Simulation summary

α-cristobalite SiO2(101) with a single-silanol density of 4.9 nm⁻², band of the O-H stretch of weakly hydrogen-bonded OH bonded to Si (the higher in wavenumber of 2 such; 2 modes per cell) at the reacting site before the step O-SiMe3* + MoO2Cl2 → O-MoO2Cl* + SiMe3Cl (earlier: SiMe3(NMe2) binds at O-H and loses NMe2 as HNMe2), lateral cell size 1.6 nm² / PBEsol (remark: not checked against measurements; rough, from few k-points) / per-cell infrared absorption intensity summed over x and y in the surface plane: 880 km/mol
otherwise H-terminated Si(110), band of the Ge-Si stretch of SiH2 bonded to C and Ge (one mode per cell) at the reacting site after the step SiH3CH3(g) → SiH2CH3* + H* (at two bonded surface atoms (bare Ge and bare Ge)), lateral cell size 1.3 nm² / PBEsol (remark: not checked against measurements; the product may have lower forms; less sure, as it couples to atoms that were held; rough, from few k-points) / per-cell infrared absorption intensity summed over x and y in the surface plane: 0.3 km/mol
a-InGaZnO4 with 6.9 surface OH sites per nm², band of the wag of SiH2 bonded to two O (mixed with the antisymmetric Si-O stretch of O bonded to Ga and Si; one mode per cell) at the reacting site after the step O-H* + O-SiH3* → (O)2SiH2* + H2 (earlier: SiH3(NiPr2) binds at O-H and loses NiPr2 as HNiPr2), lateral cell size 1.2 nm² / PBEsol (remark: not checked against measurements; one small patch, and a learned potential made the glass; the product may have lower forms) / IR intensity per cell with the field normal to the surface: 0.0 km/mol
β-Si3N4(0001) with 6.0 NH2/nm² and 6.0 NH/nm², band of the bend of NH bonded to two Si (mixed with the antisymmetric Si-N stretch of NH bonded to two Si; the lower in wavenumber of 2 such; one mode per cell) at the reacting site after the step Ru(chd)(CO)3 → Ru(chd)(CO)2* + CO (chd = 1,3-cyclohexadiene), lateral cell size 1.5 nm² / PBEsol (remark: not checked against measurements; the product may have lower forms) / IR intensity per cell with the field normal to the surface: 9.9 km/mol
bare Ru(0001), band of the C-H stretch of CH bonded to two C and Ru (the lower in wavenumber of 2 such; 2 modes per cell) at the reacting site after the step aniline → NHPh* + H* (aniline dissociates at a bond to H), 1.0 nm² cell / r2SCAN+rVV10 (remark: not checked against measurements; the product may have lower forms) / IR intensity per cell with the field normal to the surface: 0.1 km/mol
aminated monoclinic HfO2(001), with 3.8 bridging NH2 and 3.8 bridging OH per nm², band of the bend of NH bonded to three Hf (mixed with the twist of NH2 bonded to two Hf; bend of OH bonded to three Hf; the lower in wavenumber of 2 such; 2 modes per cell) at the reacting site after the step N-H* + HfCl4 → N-HfCl3* + HCl, 1.1 nm² cell / r2SCAN+rVV10 (remark: not checked against measurements; the product may have lower forms) / IR intensity per cell with the field normal to the surface: 35 km/mol
H:Si0.5Ge0.5(100)-2×1 with both atoms of every dimer singly H-terminated, band of the antisymmetric C-H stretch of CH3 bonded to N (mixed with the antisymmetric C-H stretch of CH3 bonded to C; the higher in wavenumber of 2 such; one mode per cell) at the reacting site after the step Si-H* + Hf(NEtMe)4 → Si-Hf(NEtMe)3* + HNEtMe, lateral cell size 1.2 nm² / PBEsol (remark: not checked against measurements; one random arrangement of the alloy; the product may have lower forms) / IR intensity per cell with the field normal to the surface: 0.0 km/mol
pristine Mo(110), band of the skeletal bend at N bonded to two C and two Mo (mixed with the antisymmetric Mo-N stretch of N bonded to two C and two Mo; the lower in wavenumber of 2 such; one mode per cell) at the reacting site after the step SiMe3(NMe2) → SiMe3* + NMe2*, lateral cell size 1.1 nm² / PBEsol (remark: not checked against measurements; the product may have lower forms) / IR intensity per cell with the field normal to the surface: 0.0 km/mol
bare Rh(111), band of the symmetric Si-C stretch of CH3 bonded to Si (one mode per cell) at the reacting site after the step SiMe3(NMe2) → SiMe3* + NMe2*, 1.0 nm² cell / r2SCAN+rVV10 (remark: not checked against measurements; the product may have lower forms) / IR intensity per cell with the field normal to the surface: 6.3 km/mol
4H-SiC(0001), with one H on each top Si atom, band of the antisymmetric N-C stretch of CH3 bonded to N (mixed with the rock of CH3 bonded to N; 2 modes per cell) at the reacting site after the step Si-H* + Hf(NMe2)4 → Si-Hf(NMe2)3* + HNMe2, 1.0 nm² cell / rev-vdW-DF2 (remark: not checked against measurements; the product may have lower forms) / IR intensity per cell with the field normal to the surface: 0.0 km/mol